DFT results

Q: What does r²SCAN+rVV10 give for Fm-3m Ag(100) on Cc Cu2SiS3(010) (remark: this method failed a lab check: work of separation)?
A: The work of separation is 1.08 J/m².

Task: estimate the DFT-r2SCAN result for theta-copper dialuminide (211) (I4/mcm).
Answer: surface energy 1.25 J/m2

Q: What does r²SCAN+rVV10 give for P21/m TiS3(10-1) on P63/mmc MoTe2(0001)?
A: The work of separation is 0.356 J/m², the shortest distance across is 3.46 Å and the interface dipole is 0.194 eV.

Q: What does r²SCAN+rVV10 give for Fm-3m YSe(100) on I-42m Cu2CdSnTe4(001) (remark: this method failed a lab check: work of separation)?
A: The work of separation is 1.08 J/m².

Q: What does r²SCAN+rVV10 with HSE06 band edges give for R-3m Sr2NBr(10-14) on P63/mmc SrAgP(10-12), fit 2?
A: The valence offset (film less substrate) is -1.34 eV and the conduction offset (film less substrate) is 0.596 eV.

Task: estimate the r²SCAN+rVV10 result for orthorhombic Na2PtO2(001) covered by α-Al(110), lattice match 2.
Answer: shortest distance across 1.92 Å and interface dipole 2.99 eV

Task: estimate the r²SCAN+rVV10 with HSE06 band edges result for the tetragonal XeIF7(112)/cubic LiCl(100) heterojunction, lattice match 2.
Answer: valence offset (film less substrate) -1.79 eV and conduction offset (film less substrate) -4.99 eV

Task: estimate the r²SCAN+rVV10 result for bilayer hBN (remark: this method failed a lab check: work of separation).
Answer: work of separation 0.308 J/m²